The (110) surface plane of InNi2Sn (Fm-3m) (9.0 Å slab) was studied in PBE, where its near-Fermi-level density of states (DOS, window half-width ≈ 0.2 eV) equals 0.589 states/eV per atom.
Within SevenNet-0 (machine-learned potential), a two-dimensional (2D) nanosheet of Ge2STe is found to have an E_mix (reference: GeTe and GeS sheets of the same type) of 24.85 meV/atom.
Bi3La4Pt4Sb (P-43m) was studied in PBEsol, where its bulk modulus B equals 90 GPa.
Within r2SCAN, the neutral Li interstitial in alpha-rhombohedral B (supercell size: 48 atoms, reference: pure elements) is found to have an energy of formation of 0.72 eV.
A neutral Sc-on-In antisite defect (site 2 of 2) in In3N7Sc4 (C2/m) (supercell size: 28 atoms, reference: pure elements) was studied in r2SCAN, where its energy of formation equals -4.57 eV.
The neutral B interstitial in Ru (supercell size: 36 atoms, reference: pure elements) was studied in PBEsol (remark: doubtful), where its energy of formation equals 1.24 eV.
Within PBEsol, Co3Ni (P4/mmm) is found to have a lowest optical-branch frequency at the BZ center (negative for an imaginary mode) of 158.6 1/cm.
Bi incorporated on the Si sublattice (site 3 of 3) in C2SiTa (P3m1) (site fraction 1/9) was studied in r2SCAN, where its near-Fermi-level density of states (DOS, window half-width ≈ 0.4 eV) equals 0.278 states/eV per atom.
Within r2SCAN, As substituting for Ge (next to 2 Si and 2 Sn) in SnSi3CGe3 (Pm) (16.7% As) is found to have a near-Fermi-level density of states (DOS, window half-width ≈ 0.4 eV) of 0.133 states/eV per atom.
The (100) surface of HfTiO4 (I-4m2) (3.9 Å film) was studied in HSEsol, where its E_vac − E_CBM equals 2.90 eV.
Within MACE-MPA-0 (machine-learned potential), Pt substituting for Cu in θ-Al2Cu (I4/mcm) (1 in 8) is found to have a substitution energy E_sub of -1.90 eV.
A two-dimensional (2D) nanosheet of InS (P-6m2) (1 ML) was studied in HSEsol, where its IP equals 7.01 eV.